Simulation summary

When cubic YPd4Ag (F-43m) is calculated with HSE, the Poisson's ratio (Hill average) is 0.334, the longitudinal speed of sound in a polycrystal is 4.445 km/s, the transverse speed of sound in a polycrystal is 2.217 km/s and the elastic Debye temperature is 284.9 K.
We ran r²SCAN on cubic HgF2 (Fm-3m) and found that its Poisson's ratio (Hill average) is 0.412, its longitudinal speed of sound in a polycrystal is 3.813 km/s, its transverse speed of sound in a polycrystal is 1.477 km/s and its elastic Debye temperature is 205.2 K.
We ran PET-OMAD-S (machine-learned potential) on Ca2NiSbO6 (Fm-3m) and found that its Poisson's ratio (Hill average) is 0.328, its longitudinal speed of sound in a polycrystal is 6.908 km/s, its transverse speed of sound in a polycrystal is 3.496 km/s and its elastic Debye temperature is 517.8 K.
We ran PBEsol+D3(BJ) on cubic KNa2Sb (Fm-3m) and found that its Poisson's ratio (Hill average) is 0.186, its longitudinal speed of sound in a polycrystal is 3.816 km/s, its transverse speed of sound in a polycrystal is 2.370 km/s and its elastic Debye temperature is 261.7 K.
When cubic CsNa2Bi (Fm-3m) is calculated with GGA-PBEsol (remark: doubtful: two programs disagree under PBEsol), the Poisson's ratio (Hill average) is 0.284, the transverse speed of sound in a polycrystal is 1.323 km/s and the elastic Debye temperature is 136.2 K.
When cubic Ti7InN2 (Fm-3m) is calculated with GGA-PBEsol, the Poisson's ratio (Hill average) is 0.309, the longitudinal speed of sound in a polycrystal is 6.968 km/s, the transverse speed of sound in a polycrystal is 3.663 km/s and the elastic Debye temperature is 503.8 K.
We ran GGA-PBEsol on cubic Cu3BiSe4 (P-43m) and found that its Poisson's ratio (Hill average) is 0.398, its longitudinal speed of sound in a polycrystal is 3.649 km/s, its transverse speed of sound in a polycrystal is 1.500 km/s and its elastic Debye temperature is 178.1 K.
We ran GGA-PBEsol on orthorhombic TiCu (Pmma) and found that its Poisson's ratio (Hill average) is 0.347, its longitudinal speed of sound in a polycrystal is 5.515 km/s, its transverse speed of sound in a polycrystal is 2.671 km/s and its elastic Debye temperature is 373.8 K. Experiment gives Cu0.5Ti0.5 (alloy, amorphous) a Debye temperature of 326 K (calorimetric, melt-spun ribbon, from low-temperature T^3 term, pulse calorimetry). Experiment gives TiCu (amorphous) a Poisson's ratio of 0.36 (293 K).
We ran GGA-PBEsol on cubic La3GaC (Pm-3m) and found that its Poisson's ratio (Hill average) is 0.261, its longitudinal speed of sound in a polycrystal is 4.116 km/s, its transverse speed of sound in a polycrystal is 2.342 km/s and its elastic Debye temperature is 259.7 K.
When half-Heusler LiZnSb is calculated with GGA-PBEsol, the Poisson's ratio (Hill average) is 0.246, the longitudinal speed of sound in a polycrystal is 4.088 km/s, the transverse speed of sound in a polycrystal is 2.373 km/s and the elastic Debye temperature is 284.7 K.
When cubic Ba2ZnMoO6 (Fm-3m) is calculated with GGA-PBEsol, the Poisson's ratio (Hill average) is 0.306, the longitudinal speed of sound in a polycrystal is 5.799 km/s, the transverse speed of sound in a polycrystal is 3.067 km/s and the elastic Debye temperature is 432.8 K.
We ran GGA-PBEsol on A15 V3Au and found that its Poisson's ratio (Hill average) is 0.340, its longitudinal speed of sound in a polycrystal is 5.477 km/s, its transverse speed of sound in a polycrystal is 2.699 km/s and its elastic Debye temperature is 375.3 K.
We ran GGA-PBEsol on cubic Hf3TiC4 (Pm-3m) and found that its Poisson's ratio (Hill average) is 0.198, its longitudinal speed of sound in a polycrystal is 6.690 km/s, its transverse speed of sound in a polycrystal is 4.106 km/s and its elastic Debye temperature is 594.2 K.
We ran GGA-PBEsol on monoclinic Na2ScMnSe4 (P2/m) and found that its Poisson's ratio (Hill average) is 0.275, its longitudinal speed of sound in a polycrystal is 4.250 km/s, its transverse speed of sound in a polycrystal is 2.368 km/s and its elastic Debye temperature is 282.1 K.
When orthorhombic La2CuZn (Pmm2) is calculated with GGA-PBEsol, the Poisson's ratio (Hill average) is 0.291, the longitudinal speed of sound in a polycrystal is 3.302 km/s, the transverse speed of sound in a polycrystal is 1.794 km/s and the elastic Debye temperature is 209.3 K.
When pyrite-type GeN2 is calculated with r²SCAN, the Poisson's ratio (Hill average) is 0.150, the longitudinal speed of sound in a polycrystal is 9.644 km/s, the transverse speed of sound in a polycrystal is 6.186 km/s and the elastic Debye temperature is 988.9 K.